Calculated properties

Compound & Space group & Case & Theory & Remark & Result \\
\hline
TaNbO$_4$ & Cmmm, no. 65 & under 3 GPa pressure & PBEsol & - & density of states N(E) averaged over approximately E$_F$ ± 0.2 eV 0.469 states/eV per atom \\
MnFeAlAs & P2$_1$, no. 4 & - & PBEsol & - & density of states N(E) averaged over approximately E$_F$ ± 0.2 eV 0.602 states/eV per atom; electron spin polarization in an energy window around E$_F$ -59.17 %; largest local spin magnetic moment μ$_{spin}$ 1.924 Bohr magnetons \\
HfScN$_2$ & P4/nmm, no. 129 & - & PBEsol & - & density of states N(E) averaged over approximately E$_F$ ± 0.2 eV 0.231 states/eV per atom \\
FePt2Ni & P4/mmm & at 4.5 GPa & r2SCAN & - & density of states N(E) averaged over approximately E$_F$ ± 0.2 eV 0.571 states/eV per atom; average Fermi velocity 4.376 10⁵ m/s; electron spin polarization in an energy window around E$_F$ -53.57 %; largest local spin magnetic moment μ$_{spin}$ 3.441 Bohr magnetons \\
TaPtAs$_2$Br$_2$ & Pm, no. 6 & +1% uniaxial deformation along [010], cell otherwise fixed & rev-vdW-DF2 & - & density of states N(E) averaged over approximately E$_F$ ± 0.2 eV 0.389 states/eV per atom \\
TiMoN & I-4m2, no. 119 & uniaxially strained by +2% along [001] & PBEsol & - & density of states N(E) averaged over approximately E$_F$ ± 0.2 eV 0.617 states/eV per atom; E(ε) − E(0) 2.834 meV/atom; uniaxial stress (tension positive) 3.473 GPa \\
C15 NbCr$_2$ & - & ε$_{biax}$ = -2% in the (111) plane & LDA (VWN) & - & density of states N(E) averaged over approximately E$_F$ ± 0.2 eV 1.091 states/eV per atom \\
MoSe2 & - & sheet & r2SCAN & doubtful & density of states N(E) averaged over approximately E$_F$ ± 0.2 eV 0.460 states/eV per atom \\
TiPdSi2 & P21/m & +2.4% biaxial strain in the (100) plane & PBEsol & - & density of states N(E) averaged over approximately E$_F$ ± 0.2 eV 0.345 states/eV per atom; E(ε) − E(0) 8.655 meV/atom; average in-plane stress (σ$_{xx}$ + σ$_{yy}$)/2 (tensile > 0) 3.931 GPa \\
Hf$_3$TiAl$_2$C$_2$ & P3m1, no. 156 & - & PBE & - & density of states N(E) averaged over approximately E$_F$ ± 0.2 eV 0.323 states/eV per atom \\
PtAgCu$_4$ & Cm, no. 8 & - & LDA & - & density of states N(E) averaged over approximately E$_F$ ± 0.2 eV 0.323 states/eV per atom \\
Hf$_3$AlC & Pm-3m, no. 221 & constrained to the Ti$_3$AlC lattice & WC & - & density of states N(E) averaged over approximately E$_F$ ± 0.2 eV 0.337 states/eV per atom \\
SnWS2Se2 & P-6m2, hexagonal & on the lattice of WVS2Se2 & PBEsol & - & density of states N(E) averaged over approximately E$_F$ ± 0.2 eV 0.151 states/eV per atom \\
Cd$_2$Sn & P6$_3$/mmc, no. 194 & under 6 GPa pressure & PBEsol & - & density of states N(E) averaged over approximately E$_F$ ± 0.2 eV 0.409 states/eV per atom \\
RhCuAl$_4$ & P4/mmm, no. 123 & under 9 GPa pressure & LDA & - & density of states N(E) averaged over approximately E$_F$ ± 0.2 eV 0.433 states/eV per atom \\
Pb$_2$RuNbO$_6$ & P4/mmm, no. 123 & - & LDA & - & density of states N(E) averaged over approximately E$_F$ ± 0.2 eV 0.446 states/eV per atom; electron spin polarization in an energy window around E$_F$ -10.41 %; largest local spin magnetic moment μ$_{spin}$ 0.304 Bohr magnetons \\